Pb₃HgS₂Se₂ (space group R3m) / r2SCAN+rVV10 (remark: doubtful: it includes the strain energy of another functional's geometry) / formation enthalpy: -0.37 eV/atom
SrAgAs (space group I4₁md) / HSE06 hybrid DFT / formation enthalpy: -0.82 eV/atom